First-principles data

amorphous SiO2 with 4.1 OH groups/nm², N atom (in C6H14NSi; bonded to 2 C and Si; accepting an H bond from O) of the adsorbed product of the step O-H* + SiMe3(NC4H8) → O-SiMe2(NC4H8)* + CH4, surface concentration Γ = 0.69 nm⁻² | HSE06 ΔSCF on r²SCAN+rVV10 geometries (remark: not checked against measurements; one small patch, and a learned potential made the glass; the surface is metastable, as it has a lower form; the product may have lower forms) | core-level N 1s binding-energy shift (relative to N bonded to 2 C and Si in gaseous SiMe3(NC4H8)): 0.90 eV